DFT results

With ensemble Monte Carlo (on r²SCAN's valleys corrected by HSE06), we obtain for K2GeAs2 [Ibam] (remark: with couplings borrowed from higher states) a longitudinal electron mobility (∥ E, Monte Carlo, 600 K) of 4 cm² V⁻¹ s⁻¹, an ensemble-averaged electron energy at a field of 100 kV/cm and a lattice temperature of 600 K of 0.086 eV, a mean electron velocity over the first 50 nm of travel (E = 100 kV/cm, T = 600 K) of 0.03 10⁷ cm/s and a drift velocity of electrons at 600 K in an electric field of 100 kV/cm of 0.04 10⁷ cm/s.
Calculations on BeGeAs2 [I-42d] (bands: hse06, direction: fastest, kelvin: 600, field: 100, length: 50, height: 1.0, alpha: 1.01, screening: 0.0096) with ensemble Monte Carlo (on r²SCAN's valleys corrected by HSE06, with an input set by hand) (remark: with an input chosen by hand) yield a longitudinal electron mobility (∥ E, Monte Carlo, 600 K) of 190 cm² V⁻¹ s⁻¹.